With HSE06, we obtain for rubidium bichromate (P-1, #2) a computed band gap of 4.20 eV.

Calculations on Ba2Ga3Sn (Fmmm, #69) with r²SCAN yield a computed band gap of 0.00 eV.